First-principles data

| Compound | Case | Theory | Remark | Result |
|---|---|---|---|---|
| clean Si(001) 2×1 | reaction B2H6(g) → BH3* + BH3* (dissociative adsorption; the two halves go to opposite ends of two neighbouring dimers) at whichever two nearby dimer atoms give the lowest path (bare Si and bare Si), 2.36 nm² cell | transition-state theory on RPBE//r²SCAN+rVV10 | r2SCAN+rVV10 missed its lab check on barriers | decadic logarithm of the rate per available site in 1/s, from the gas phase over the barrier, at 1 Torr and 400 °C 0.0; decadic logarithm of the rate per available site in 1/s, from the gas phase over the barrier, at 1 Torr and 600 °C 0.5; decadic logarithm of the rate per available site in 1/s, from the gas phase over the barrier, at 1 Torr and 800 °C 0.9; decadic logarithm of the rate per available site in 1/s, from the gas phase over the barrier, at 1 Torr and 1000 °C 1.2 |
| Ge(001)-2x1:Cl | reaction SiH2Cl2(g) + Cl* → H* + SiHCl3(g) (exchange with a surface group; the two bonds swap partners) at a surface Ge atom, 2.56 nm² cell | transition-state theory on rev-vdW-DF2//r²SCAN+rVV10 | not checked against measurements | decadic logarithm of the rate per available site in 1/s, from the gas phase over the barrier, at 1 Torr and 300 °C -8.3; decadic logarithm of the rate per available site in 1/s, from the gas phase over the barrier, at 1 Torr and 400 °C -6.8; decadic logarithm of the rate per available site in 1/s, from the gas phase over the barrier, at 1 Torr and 500 °C -5.7; common logarithm of the rate constant in s⁻¹ for the adsorbed reactant to cross the barrier at 300 °C 1.4; common logarithm of the rate constant in s⁻¹ for the adsorbed reactant to cross the barrier at 400 °C 3.0 |
| α-cristobalite SiO2(101) with 4.9 single silanols per nm² | reaction O-WF5* + AlMe3 → O-WMeF4* + AlMe2F (ligand swap with a co-reactant; following O-H* + WF6 → O-WF5* + HF; the grafted W is bonded to one O of the surface), 1.63 nm² cell | transition-state theory on RPBE//r²SCAN+rVV10 | not checked against measurements; a higher saddle may lie on the way; a lower path may exist | decadic logarithm of the rate per available site in 1/s, from the gas phase over the barrier, at 1 Torr and 100 °C -12.4; decadic logarithm of the rate per available site in 1/s, from the gas phase over the barrier, at 1 Torr and 200 °C -10.1; decadic logarithm of the rate per available site in 1/s, from the gas phase over the barrier, at 1 Torr and 300 °C -8.6; decadic logarithm of the rate per available site in 1/s, from the gas phase over the barrier, at 1 Torr and 400 °C -7.5 |